Computed values

Within HSE06, a vacancy of S in free-standing monolayer MoS2 (2H) under 2% biaxial compression is found to have a favoured charge state q for EF in the middle of the gap of 0.00 e, an upper end of the range of stable charges of 0.00 e and a lower end of the range of stable charges of -1 e.

Within r²SCAN+rVV10, the etch step HF(g) → F (on 1 Zn) + H (on 1 O) (HF splitting its H-F bond, starting over Zn and O) on pristine amorphous InGaZnO4 surface (1.16 nm² cell) (remark: not checked against measurements; one patch of a glass that a learned potential made) is found to have an adsorption energy E_ads prior to reaction, with negative values for exothermic adsorption of -0.60 eV, a reaction energy referenced to the separated reactants of -1.73 eV and an E(lowest product found) − E(separated reactants) for the same dissociation (product bonding may differ from the equation) of -1.81 eV.

Within r²SCAN on HSE06 geometries, B on C's site next to interstitial O in 4H-SiC (P63mc) (4H polytype, charge +2, spin 1/2, on the quasi-cubic site of C, about Cs symmetry, nucleus: C with 4 Si at 1.84 to 1.90 Å, 2.81 Å from the atom with the most spin, mean of 2 alike) is found to have a Voronoi spin population of the atom of 0.047 electrons.

Mo3B2 (No. 127) (r2SCAN structure) was studied in HSE06, where its Sharvin conductance per unit area through the (001) plane equals 0.806 ×10¹⁵ S/m², its Sharvin conductance per unit area through the (100) plane equals 0.893 ×10¹⁵ S/m², its Sharvin conductance per unit area through the (110) plane equals 0.861 ×10¹⁵ S/m², its Sharvin conductance per unit area through the (101) plane equals 0.802 ×10¹⁵ S/m² and its Sharvin conductance per unit area through the (111) plane equals 0.809 ×10¹⁵ S/m².

MgCu2-type ZrZn2 was studied in r²SCAN+rVV10//rev-vdW-DF2 (remark: not checked against measurements), where its ΔfH at T = 298 K within the harmonic approximation equals -0.391 eV atom⁻¹.

Within transition-state theory on r²SCAN+rVV10, the reaction Si(SiH3)4(g) → Si(SiH3)3* + SiH3* (dissociative adsorption) at the two atoms of one dimer (bare Si and bare Si) on Cl-terminated Si(001)-2×1 (except at the reaction site) (2.36 nm² cell) (remark: this method missed its lab check on barriers) is found to have a log_10 k(400 °C) for barrier crossing by the adsorbed reactant (k in s⁻¹) of 4.9, a log_10 k(600 °C) for barrier crossing by the adsorbed reactant (k in s⁻¹) of 6.9, a log_10 k(800 °C) for barrier crossing by the adsorbed reactant (k in s⁻¹) of 8.1 and a log_10 k(1000 °C) for barrier crossing by the adsorbed reactant (k in s⁻¹) of 8.9.

Within G0W0 from r²SCAN + r²SCAN relaxation energies, Ta at an interstitial site (Ta_{i}) in o-HfO2 (No. 29) (remark: a lower state may be missing; spin-orbit coupling matters here, and is left out; less sure for a partly filled d or f shell; an unsure finite-size correction; the host's gap may be too narrow; not converged with the cell's size; not checked against measurements) is found to have a charge-state transition level (4+/5+) referenced to the VBM of 2.83 eV.

An In atom (neighbours O at 2.10, 2.14, 2.22, 2.25, 2.29 and 2.30 Å; nearest metal In at 3.25 Å) in amorphous In2O3 (defect-free, quenched sample 3) was studied in LAK ΔSCF on r²SCAN geometries (remark: not checked against measurements; a learned potential made the glass), where its In 3d core-level binding energy shift relative to the In average in the defect-free film equals 0.24 eV.

LaIr2 (Fd-3m) (r2SCAN structure) was studied in r2SCAN, where its ρλ at constant λ equals 31.0 ×10⁻¹⁶ Ω m².

Within r2SCAN, an O atom (neighbours Ga at 1.91 Å (which has 4 O), In at 2.16 Å (5 O), In at 2.18 Å (6 O), In at 2.33 Å (6 O); 2.5 Å from the defect) at an O vacancy (charge 0; the missing O was bonded to 3 In and 1 Ga; nearest metals In at 2.1 Å, In at 2.1 Å, Ga at 2.2 Å, In at 2.4 Å and In at 2.6 Å) in amorphous indium gallium zinc oxide with an atomic ratio of In:Ga:Zn = 3:1:1 (remark: such values missed their lab check; a learned potential made the glass; it may ionize in a larger cell) is found to have a ¹⁷O QCC (C_Q) of 2.32 MHz and a η (EFG) of 0.47.

Within r²SCAN ΔSCF on HSE06 geometries, an In atom (bonded to 1 H at 1.70 Å, 1 O at 2.13 Å and 2 As at 2.60 to 2.61 Å; 0.8 Å into the InAs from the interface) in a stack of Al2O3 on InAs(001) (In-term.) (remark: atoms' shifts narrowly missed their lab check; one small model of the interface) is found to have an EB − ⟨EB⟩ for In 3d (average taken inside the InAs) of -0.33 eV.

An O atom (bonded to 2 In and 2 Zn; 2.21 Å from the defect) at interstitial H (charge -1; as a hydroxyl; nearest metals Zn at 2.3 Å, Zn at 2.5 Å, Zn at 2.7 Å, In at 2.7 Å and In at 2.8 Å) in amorphous indium gallium zinc oxide with an atomic ratio of In:Ga:Zn = 4:2:3 was studied in HSE06 on r²SCAN geometries (remark: such values missed their lab check; a learned potential made the glass; it may ionize in a larger cell; metals trap two of the electrons, and in HSE06 such forms are almost never as stable as charge +1), where its ¹⁷O QCC (C_Q) equals 3.28 MHz.